Calculations on CH3 on α-cristobalite SiO2(101) with 2.4 trimethylsiloxy and 2.4 OH groups per nm² (intact molecule, surface coverage 0.61 nm^-2) with r2SCAN+rVV10 (remark: distant slab atoms move, so it may depend on the cell's size; one of several forms of this termination; at best metastable, as a reacted form is lower in r2SCAN+rVV10) yield a shortest nonbonded C···H distance between adsorbate C and surface H of 2.19 Å and a largest Δd(C-H) on adsorption of 0.003 Å.

Calculations on C2H4 adsorbed on Si(100)-(2×1), with one NH2 and one H on each dimer, and every NH2 on the same side of the row (coverage 0.85 per nm², intact) with r2SCAN+rVV10 (remark: at best metastable, as a reacted form is lower in r2SCAN+rVV10) yield a shortest nonbonded C···H distance between adsorbate C and surface H of 2.68 Å, a largest Δd(C-H) on adsorption of 0.003 Å and a largest Δr(C–C) upon adsorption of 0.001 Å.

With r2SCAN+rVV10, we obtain for CH4 adsorbed on diamond(100)-(2×1), with one H on each dimer atom (coverage 0.99 per nm², intact) a shortest nonbonded C···H distance between adsorbate C and surface H of 2.84 Å and a largest Δd(C-H) on adsorption of 0.002 Å.

With r2SCAN+rVV10, we obtain for Sn(OtBu)4 adsorbed on hydroxylated α-Al2O3(0001), with 15.3 bridging OH per nm² (intact molecule, surface coverage 0.73 nm^-2) a shortest nonbonded C···H distance between adsorbate C and surface H of 2.39 Å and a largest Δd(Sn-O) on adsorption of 0.010 Å.

Calculations on CF2 on 1 ML H-capped 4H-SiC(0001) (one H atop each top Si) (intact molecule, surface coverage 1.02 nm^-2) with r2SCAN+rVV10 (remark: at best metastable, as a reacted form is lower in r2SCAN+rVV10) yield a shortest nonbonded C···H distance between adsorbate C and surface H of 2.89 Å and a largest Δd(C-F) on adsorption of 0.001 Å.